First-principles data

Ga4In2PAs5 (Pmm2, orthorhombic), Zn replacing Ga (Zn(Ga)) (next to 3 As and 1 P), site fraction 1/8
functional: PET-OMat-S (machine-learned potential)
energy of substitution: 0.46 eV

Ge3N4 (P31c, trigonal), O replacing N (O(N)) (site 3 of 4), site fraction 1/16
functional: PBE+D3
remark: doubtful: it includes the strain energy of another functional's geometry
energy of substitution: -0.78 eV

SnTiS3Se (P3m1, trigonal), P replacing Se (P(Se)), site fraction 1/4
functional: PBE+D3(BJ)
energy of substitution: 1.75 eV

NbO (Pm-3m, cubic), Ta replacing Nb (Ta(Nb)), site fraction 1/12
functional: PET-OMAD-S (machine-learned potential)
energy of substitution: 0.02 eV

half-Heusler PtTiGe, Au replacing Pt (Au(Pt)), site fraction 1/8
functional: PET-OMat-S+D3(BJ) (machine-learned potential)
energy of substitution: 1.68 eV

zinc-blende GaSb, Pb replacing Ga (Pb(Ga)), site fraction 1/16
functional: PBE+D3(BJ)
remark: doubtful: it includes the strain energy of another functional's geometry
energy of substitution: 0.94 eV

quartz (SiO2) (P3_121, trigonal), H replacing O (H(O)), site fraction 1/18
functional: PBEsol
remark: doubtful
energy of substitution: 6.62 eV

R8 Ge (R-3), Ga substituting for Ge (site 1 of 2), 1 in 32
functional: rSCAN
remark: doubtful: it includes the strain energy of another functional's geometry
energy of substitution: 0.14 eV